Calculated properties

Compound  Space group  Theory  Eg (r2SCAN+SOC) [eV]  experiment
Al2Rb2P2S9  No. 31  r²SCAN + SOC  2.96  -
Ba(NO2)2·H2O  No. 170  r²SCAN + SOC  2.84  -
Ba2IF3  No. 164  r²SCAN + SOC  5.15  -
K2Tl2OsO6  C2/m  r²SCAN + SOC  0.61  -
BiCa2Ba2SbS  No. 107  r²SCAN + SOC  0.42  -
Zr2ON2  No. 1  r²SCAN + SOC  2.10  -
InCuCeS3  No. 63  r²SCAN + SOC  0.36  -
ThRa6O8  No. 225  r²SCAN + SOC  2.55  -
SiO2  C2/c  r²SCAN + SOC  6.40  SiO2 (quartz, P3121): band gap = 9.0 eV (approximate)
CeBrCl3  C2/m  r²SCAN + SOC  0.70  -
SnBa2S5  No. 14  r²SCAN + SOC  2.30  SnBa2S5 (orthorhombic): band gap = 2.38 eV
PdZnO3  No. 148  r²SCAN + SOC  1.52  -
InLuFr2I6  No. 225  r²SCAN + SOC  2.57  -
SnHg2F6  No. 2  r²SCAN + SOC  2.65  -
RhY2Na3O6  No. 12  r²SCAN + SOC  2.17  -
CrLa3N5  No. 140  r²SCAN + SOC  0.66  -